Calculations on a surface Zn atom (bonded to H and 3 O; 3.4 Å below the adsorbate-free surface's top heavy atom) beside intact adsorbed SiHCl3 on amorphous InGaZnO₄ surface with OH at an areal density of 6.9 nm⁻² (coverage 0.86 × 10¹⁴ cm⁻²) with PBEsol ΔSCF on r2SCAN+rVV10 geometries (remark: its lab check passed, but had no case like this; one small patch, and a learned potential made the glass; the surface is metastable, as it has a lower form; at best metastable, as a reacted form is lower; a bond of the surface opens) yield a zinc 2p3/2 core-electron binding energy shift (ΔCEBE) from the same level in the substrate of 0.23 eV. With r2SCAN ΔSCF on r2SCAN+rVV10 geometries, we obtain for a surface Zn atom (bonded to 4 O; 1.2 Å below the adsorbate-free surface's top heavy atom; one of 3 alike) beside reacted AlMe2Cl (split into C2H6Al (on O) and Cl (on Zn)) on hydroxylated wurtzite ZnO(0001) (5.6 bridging OH/nm²) (coverage 0.92 × 10¹⁴ cm⁻²) (remark: its lab check passed, but had no case like this; the slab has an unscreened polarization field; the slab's own field lowers the top's lines by roughly 0.2 eV against the substrate's; other products may be lower) a zinc 2p3/2 core-electron binding energy shift (ΔCEBE) from the same level in the substrate of 0.49 eV and an initial-state component of the Zn 2p3/2 binding energy shift with respect to the substrate line of 0.21 eV.